Computed values

Formula	Space group	Functional	Mean surface energy of the equilibrium shape, from slabs that a learned potential alone relaxed [J/m²]	Share of the equilibrium shape on its main form of face, from slabs that a learned potential alone relaxed [%]	Flatness of the equilibrium shape, from slabs that a learned potential alone relaxed	Elongation of the equilibrium shape, from slabs that a learned potential alone relaxed	Sphericity of the equilibrium shape, from slabs that a learned potential alone relaxed
BaPtAs	P-6m2	PET-OMat, on slabs that it relaxed and DFT didn't	0.47	96	1	1	0.90
SrMg2Ag	Cmcm	PET-OMat, on slabs that it relaxed and DFT didn't	0.55	29	1.2	1.02	0.95